First-principles data

r2SCAN on r2SCAN+rVV10 geometries run on amorphous Si3N4 with 4.3 NH2 and 4.3 NH per nm², surface N atom (bonded to 3 Si, and to Hf of the adsorbate; 1.5 Å below the adsorbate-free surface's top heavy atom) beside intact adsorbed HfF4, coverage 0.86 per nm² (remark: one small patch, and a learned potential made the glass; the surface is metastable, as it has a lower form) finished: ground-state Bader charge of N = -2.27 e, final-state Bader charge of N, including the core-hole charge = -1.72 e